DFT results

## Mo2PdTe3Se3 (space group R3)
HSE results
density of states within about 0.2 eV of the Fermi level: 0.256 states/eV per atom
spin polarisation near the Fermi level: 96.11 %
largest spin moment on one atom: 2.093 μB

## MgScZnGa (space group Pmmm)
HISS results
volume: 18.2 Å³ per atom

## ordered LuGaPSb0.5As0.5 (space group P2)
PET-OMAD-S (machine-learned potential) results
energy of formation: -0.49 eV per atom

## LuSbBr6 (space group C2)
MACE-MPA-0+D3(BJ) (machine-learned potential) results
lowest optical phonon at the zone centre (negative if imaginary): 38.42 cm⁻¹

## V3P (space group Pm-3n)
SevenNet-0 (machine-learned potential) results
remark: without LO-TO splitting
top optical phonon: 247 cm⁻¹

## ZnGa3Y4 (space group Imm2)
HSE results
calculated band gap: 0.00 eV

## Nb3MoS8 (space group R3m), biaxially strained by +1.5% in the (0001) plane
HSE06+D3(BJ) results
calculated band gap: 0.00 eV

## Tl2ZrF6 (space group P-3m1), at 2.5 GPa
WC results
calculated band gap: 4.68 eV

## Cu3Au-type Pd3Sn, (110) biaxial strain, ε_∥ = +3%, ε_⊥ = 0
HISS results
energy relative to the unstrained cell: 31.08 meV/atom
mean in-plane stress, positive in tension: 8.932 GPa

## HfNb2N (space group P4/nmm)
r²SCAN results
resistivity from phonons at 300 K (in the basal plane): 34.26 μΩ cm
resistivity from phonons at 300 K (along c): 57.09 μΩ cm
electron-phonon coupling constant λ: 0.712
electrons' mean free path at 300 K: 3.392 nm

## Ca4As2ClBr (space group P2/m)
GGA-PBEsol results
remark: doubtful
mean electron mass: 0.43 electron masses

## Ga2AlP3 (space group I-4m2)
GGA-PBEsol results
volume: 20.2 Å³ per atom